Within r2SCAN, La3Pd2Ge7 in P2/m is found to have a La 5d orbital occupancy per atom of 2.2, an occupied La 5d band center relative to the Fermi level of -2.75 eV, a La 4f orbital occupancy per atom of 0.2, an occupied La 4f band center relative to the Fermi level of -1.59 eV, a Pd 4d orbital occupancy per atom of 9.2 and an occupied Pd 4d band center relative to the Fermi level of -3.95 eV.
Cs1 Cu1 Pb1 S2 in P2/c was studied in r²SCAN+rVV10 shifted to the HSE06 gap, where its refractive index in the long-wavelength limit equals 2.45, its high-frequency dielectric constant equals 6.01, its index of refraction n for 589 nm light equals 2.75, its long-wavelength birefringence equals 0.293, its 589 nm birefringence equals 0.493 and its E_onset (direct absorption, α = 1/μm) equals 2.44 eV.